Q: What does r²SCAN+rVV10 give for C<sub>30</sub>H<sub>32</sub>Cl<sub>2</sub>Cu<sub>2</sub>N<sub>6</sub>O<sub>2</sub>S<sub>2</sub> [C2/m, no. 12]?
A: The average QTAIM charge of N is -1.32 e, the average QTAIM charge of H is 0.08 e, the average QTAIM charge of Cu is 0.72 e, the average QTAIM charge of C is 0.17 e, the average QTAIM charge of O is -1.34 e and the average QTAIM charge of S is 1.36 e.